DFT results

According to r²SCAN, orthorhombic Sc5Pd2Al3 (Cmcm, orthorhombic) has a magnetic moment of 0.00 μB/atom.
According to r²SCAN+rVV10, CdZnGe2As4 (I-4) has a lattice thermal conductivity in its best direction at 300 K by the Boltzmann equation in r2SCAN of 10.10 W/(m K).
According to linear response in PBEsol, tetragonal Zr4TaC4 (I4/m, tetragonal) has an electron-phonon coupling λ of 0.54.
According to r²SCAN+rVV10, monoclinic K2Hf2S5 (C2/m, monoclinic) has a shear modulus of 22 GPa and a Young's modulus of 56 GPa.
According to r²SCAN+rVV10, the (11-20) surface of La4SiO2 (R-3m) has a surface energy of 0.79 J/m2.
At the r²SCAN level, the (01-11) surface of Ru2Al3 (P-3m1) shows a work function of 4.52 eV.
According to Meep, on r²SCAN, spinel CuCr2Se4 has a wire-grid extinction ratio at 193 nm of 22.4 dB and a wire-grid transmittance at 193 nm of 28 %.
According to the Bethe-Salpeter equation for an X-ray absorption spectrum (on r²SCAN's bands), orthorhombic RbSeO2F (Pnma, orthorhombic) has a cross-section at the first peak of the F K edge by the Bethe-Salpeter equation of 1.81 Mb.
At the r²SCAN level, tetragonal Ta3Ir4Al (P4/mmm, tetragonal) shows a bulk modulus of 286 GPa.
At the r²SCAN+rVV10 level, the (0001) surface of NdBrF2 (R-3m) shows a surface energy of 0.10 J/m2.
At the r²SCAN level, orthorhombic SrZn2O3 (Cmc2_1, orthorhombic) (temperature: 300) shows a lattice thermal conductivity in its best direction at 300 K by the Boltzmann equation in r2SCAN of 5.18 W/(m K), a mean lattice thermal conductivity with one isotope of each element at 300 K by the Boltzmann equation in r2SCAN of 4.42 W/(m K), a share of the heat-carrying phonons' scattering that is by four-phonon collisions at 300 K by the Boltzmann equation in r2SCAN of 8.2 %, a free path beyond which half of the heat is carried at 300 K by the Boltzmann equation in r2SCAN of 13.4 nm, a lattice thermal conductivity along a at 300 K by the Boltzmann equation in r2SCAN of 3.42 W/(m K) and a lattice thermal conductivity along b at 300 K by the Boltzmann equation in r2SCAN of 4.50 W/(m K).
At the r²SCAN level, orthorhombic BaIn2Te2S2 (Cccm, orthorhombic) shows a lattice thermal conductivity in its best direction at 300 K by the Boltzmann equation in r2SCAN of 1.84 W/(m K).
According to r²SCAN+rVV10, MgCd2S3 (Cmc21) has a bulk modulus of 62 GPa.
At the r²SCAN level, triclinic Ga2Ge4O11 (P-1, triclinic) shows an electronic permittivity by r2SCAN of 2.91.
At the r²SCAN level, the (321) face of cubic Cr (Im-3m, cubic) shows a surface energy of 2.95 J/m2. Experiment gives Cr (bcc, Im-3m) a mean surface energy of 2.32 J/m² (value for 0 K).
At the r²SCAN level, Y3ZrN4 (R-3m) shows a root-mean-square Fermi velocity of 7.34 10⁵ m/s, a plasma frequency along a of 4.50 eV, a plasma frequency along b of 4.50 eV and a plasma frequency along c of 2.74 eV.